Computed values

Task: estimate the DD-PBE0 on HSE06 geometries result for a W-for-Hf substitution next to a N-for-O substitution in ZrHfO4 (Pc) (polar orthorhombic phase, Hf and Zr in alternate (001) planes, charge -1, spin 1, on the O site with 2 Hf and 2 Zr at a mean 2.19 Å, about C1 symmetry, nucleus: W with 1 N at 2.05 Å and 6 O at 2.06 to 2.30 Å, part of the defect and with the most spin) (remark: transition-metal guests' couplings missed their lab check; much of the isotropic part may be the PAW potential's error; the PAW potential made test molecules' isotropic parts too large; the orbital term is left out, and may be large; the isotropic part lacks core polarization).
Answer: A_iso(¹⁸³W) -194 MHz